According to DFT (r2SCAN), the (010) facet of La<sub>2</sub>Ni<sub>2</sub>Ga (No. 15) (5.5 Å thick film) has a mean distance to the nearest neighbour of 2.500 Å, a distance between the film's outermost nuclei of 4.377 Å and a shortest distance between two atoms of 2.311 Å.
At the HSE06+D3 level, a two-dimensional (2D) nanosheet of ordered In<sub>0.5</sub>Ga<sub>0.5</sub>S (No. 8) (1L) shows a mean distance to the nearest neighbour of 2.390 Å, a height between the outermost atoms of 3.013 Å, a lattice constant a of 3.728 Å and a lattice constant b of 10.38 Å.
According to DFT (r2SCAN), the (11-20) surface of In3Al2N2P3 (R3m) (3.8 Å film) has a mean distance to the nearest neighbour of 2.137 Å, a distance between the film's outermost nuclei of 2.996 Å and a shortest distance between two atoms of 1.778 Å.
At the DFT (r2SCAN) level, the (10-10) surface of Mg3Y3IrPt2 (P-62m) (6.3 Å film) shows a mean distance to the nearest neighbour of 2.744 Å, a distance between the film's outermost nuclei of 4.819 Å and a shortest distance between two atoms of 2.648 Å.
According to hybrid DFT (HSE06), the (100) facet of calcium tungstate (CaWO<sub>4</sub>) (No. 141) (3.7 Å thick film) has a mean distance to the nearest neighbour of 1.861 Å, a distance between the film's outermost nuclei of 2.675 Å and a shortest distance between two atoms of 1.754 Å.
According to DFT (r2SCAN), the (010) facet of MgIn<sub>2</sub> (No. 8) (8.4 Å thick film) has a mean distance to the nearest neighbour of 3.040 Å, a distance between the film's outermost nuclei of 6.596 Å and a shortest distance between two atoms of 2.961 Å.
At the hybrid DFT (HSE06) level, the (110) facet of LaBrI<sub>2</sub> (No. 11) (11.6 Å thick film) shows a mean distance to the nearest neighbour of 3.163 Å, a distance between the film's outermost nuclei of 11.17 Å and a shortest distance between two atoms of 2.973 Å.
At the hybrid DFT (HSE06) level, the (100) surface of Hf2N2Se (Immm) (12.4 Å film) shows a mean distance to the nearest neighbour of 2.184 Å, a distance between the film's outermost nuclei of 10.73 Å and a shortest distance between two atoms of 1.948 Å.
At the DFT (r2SCAN) level, the (10-11) facet of TiMo<sub>4</sub> (No. 166) (11.0 Å thick film) shows a mean distance to the nearest neighbour of 2.577 Å, a distance between the film's outermost nuclei of 10.04 Å and a shortest distance between two atoms of 2.479 Å.
At the DFT (r2SCAN) level, the (100) surface of YAu2Al2 (I4/mmm) (10.2 Å film) shows a mean distance to the nearest neighbour of 2.659 Å, a distance between the film's outermost nuclei of 8.448 Å and a shortest distance between two atoms of 2.513 Å.
At the DFT (r2SCAN) level, the (101) facet of TaNb<sub>2</sub>Mo<sub>3</sub> (No. 123) (9.1 Å thick film) shows a mean distance to the nearest neighbour of 2.674 Å, a distance between the film's outermost nuclei of 7.772 Å and a shortest distance between two atoms of 2.599 Å.
At the hybrid DFT (HSE06) level, the (110) facet of BaPdS<sub>2</sub> (No. 63) (17.0 Å thick film) shows a mean distance to the nearest neighbour of 2.543 Å, a distance between the film's outermost nuclei of 15.26 Å and a shortest distance between two atoms of 2.331 Å.
At the DFT (r2SCAN) level, the (100) surface of Au3AgSn2 (Cmcm) (12.0 Å film) shows a mean distance to the nearest neighbour of 2.831 Å, a distance between the film's outermost nuclei of 10.25 Å and a shortest distance between two atoms of 2.802 Å.
At the hybrid DFT (HSE06) level, the (010) facet of zinc telluride (ZnTe) (No. 59) (19.8 Å thick film) shows a mean distance to the nearest neighbour of 2.639 Å, a distance between the film's outermost nuclei of 17.88 Å and a shortest distance between two atoms of 2.602 Å.
According to DFT (r2SCAN), the (100) surface of Pd3Ag4 (Immm) (7.0 Å film) has a mean distance to the nearest neighbour of 2.762 Å, a distance between the film's outermost nuclei of 5.658 Å and a shortest distance between two atoms of 2.688 Å.
According to DFT (r2SCAN), the (11-20) facet of BaNi<sub>3</sub> (No. 166) (6.1 Å thick film) has a mean distance to the nearest neighbour of 2.464 Å, a distance between the film's outermost nuclei of 4.818 Å and a shortest distance between two atoms of 2.307 Å.
According to DFT (r2SCAN), the (001) facet of Sc<sub>5</sub>BiSe<sub>4</sub> (No. 71) (9.7 Å thick film) has a mean distance to the nearest neighbour of 2.671 Å, a distance between the film's outermost nuclei of 8.175 Å and a shortest distance between two atoms of 2.588 Å.
At the DFT (r2SCAN) level, the (110) facet of TiIrZn<sub>2</sub> (No. 216) (8.6 Å thick film) shows a mean distance to the nearest neighbour of 2.571 Å, a distance between the film's outermost nuclei of 7.261 Å and a shortest distance between two atoms of 2.530 Å.
At the DFT-PBEsol level, the (001) surface of Au5Sn4 (I4/m) (6.1 Å film) shows a mean distance to the nearest neighbour of 2.683 Å, a distance between the film's outermost nuclei of 4.857 Å and a shortest distance between two atoms of 2.619 Å.
According to DFT-PBEsol, the (001) facet of CsYbI<sub>3</sub> (No. 62) (12.5 Å thick film) has a mean distance to the nearest neighbour of 3.167 Å, a distance between the film's outermost nuclei of 11.71 Å and a shortest distance between two atoms of 2.943 Å.
According to DFT (r2SCAN), the (110) surface of Rh5Cu (P4/mmm) (7.6 Å film) has a mean distance to the nearest neighbour of 2.594 Å, a distance between the film's outermost nuclei of 5.610 Å and a shortest distance between two atoms of 2.576 Å.
At the hybrid DFT (HSE06) level, the (001) facet of BaZnCl<sub>4</sub> (No. 60) (3.4 Å thick film) shows a mean distance to the nearest neighbour of 2.428 Å, a distance between the film's outermost nuclei of 2.908 Å and a shortest distance between two atoms of 2.309 Å.
According to hybrid DFT (HSE06), the (110) facet of BeZnTe<sub>2</sub> (No. 122) (8.3 Å thick film) has a mean distance to the nearest neighbour of 2.454 Å, a distance between the film's outermost nuclei of 6.845 Å and a shortest distance between two atoms of 2.367 Å.
According to hybrid DFT (HSE06), the (11-20) surface of LiYPo2 (R-3m) (13.1 Å film) has a mean distance to the nearest neighbour of 2.955 Å, a distance between the film's outermost nuclei of 11.61 Å and a shortest distance between two atoms of 2.868 Å.